Simulation summary

Compound  Case  Functional  Longest Ru-N bond length in the adsorbate [Å]  Longest C-N bond length in the adsorbate [Å]  Length of the C–C bond in the adsorbed state [Å]  C–H bond length in the adsorbate [Å]  Ru–C bond length in the adsorbate [Å]  C–O bond length in the adsorbate [Å]
Ru(Me-amd)2(CO)2 adsorbed on Ru/Si-terminated CsCl-type RuSi(110)  Me-amd: N,N'-dimethylacetamidinate  rev-vdW-DF2  2.14  1.44  1.49  1.16  1.86  1.16